monoclinic zirconia [P2$_{1}$/c], defect pair of a N-on-O substitution and an Al-on-Zr substitution, charge +1, spin 1/2, on the O site with 3 Zr at a mean 2.09 Å, about C1 symmetry, nucleus: Zr with 7 O at 2.01 to 2.36 Å, 3.28 Å from the atom with the most spin
functional: r²SCAN on HSE06 geometries
remark: this charge is never the stable one; the isotropic part is numerically unsure by about 3 MHz; the isotropic part lacks core polarization; in a test radical the isotropic part was over 25% off the all-electron value
a$_{iso}$(⁹¹Zr): -8.72 MHz

ordered Hf$_{0.5}$Zr$_{0.5}$O$_{2}$ [Pc], defect pair of a N-on-O substitution and a La-on-Zr substitution, polar orthorhombic phase, Hf and Zr in alternate (001) planes, charge +1, spin 1/2, on the O site with 2 Hf and 2 Zr at a mean 2.19 Å, about C1 symmetry, nucleus: Zr with 6 O at 1.97 to 2.25 Å and 1 N at 2.17 Å, 2.17 Å from the atom with the most spin
functional: r²SCAN on HSE06 geometries
remark: the isotropic part is numerically unsure by about 3 MHz; the isotropic part lacks core polarization; in a test radical the isotropic part was over 25% off the all-electron value
a$_{iso}$(⁹¹Zr): 6.77 MHz